When an In atom (bonded to 6 O at 2.08 to 2.41 Å) in amorphous InGaZnO$_4$ quenched at 3 K/ps (pristine structure from quench run 7) is calculated with LAK on r²SCAN geometries (remark: such values missed their lab check, which had only other elements; a learned potential made the glass), the C_Q (e²qQ/h) of ¹¹⁵In is -86 MHz.